First-principles data

Compound & Symmetry & Functional & CIELAB lightness L* & CIELAB a* & CIELAB b* & C* (CIELAB color) \\
\hline
Ti$_{6}$PdSb$_{2}$ & P$\bar{6}$2m, #189 & r2SCAN & 77 & 2 & 3 & 4 \\
Ta3Mo2Pt & P4/mmm & r2SCAN & 84 & -1 & 6 & 6 \\
Ti$_{2}$CuIn & P4/mmm, #123 & r2SCAN & 77 & -1 & 3 & 4 \\
Sc$_{3}$PtGaAl$_{2}$Ge$_{2}$ & Amm2, #38 & r2SCAN & 77 & -3 & 1 & 3 \\